First-principles data

Crystal  Case  Functional  Remark  Result
hydroxylated α-cristobalite SiO₂(101) (single silanols, 4.9 OH/nm²)  band of the symmetric Si-C stretch of CH3 bonded to Si (mixed with the symmetric Si-O stretch of O bonded to two Si; one mode per cell) at the reacting site before the step O-SiMe3* + BCl3 → O-BCl2* + SiMe3Cl (earlier: SiMe3(NMe2) binds at O-H and loses NMe2 as HNMe2), cell area 1.6 nm²  DFT-PBEsol  such values missed their lab check in r2SCAN+rVV10; less sure, as it couples to atoms that were held  harmonic frequency 586 1/cm
otherwise H-covered Si(110)  band of the Si-Cl stretch of Cl bonded to Si (mixed with the motion of the slab's own bonds; one mode per cell) at the reacting site after the step GaCl3(g) → GaCl2* + Cl* (at two bonded surface atoms (bare Si and bare Si)), 1.3 nm² cell  DFT-PBEsol  the product may have lower forms  harmonic frequency 504 1/cm
hexagonal GaN  cadmium–fluorine complex (Cd_Ga–Fᵢ), charge -1, C1 but nearly Cs symmetry, local vibrational mode: the 3rd highest of 8, mostly of atoms other than the defect's F  HSE06 at r2SCAN's lattice  may lie within the host's longitudinal optical band  harmonic vibrational frequency 756 1/cm
amorphous InGaZnO₄ with 6.9 OH/nm²  band of the bend of OH bonded to In and Zn (the higher in wavenumber of 2 such; one mode per cell) at the reacting site before the step O-H* + AlMe3 → O-AlMe2* + CH4, cell area 1.2 nm²  rev-vdW-DF2  such values missed their lab check in r2SCAN+rVV10; one small patch, and a learned potential made the glass  harmonic frequency 887 1/cm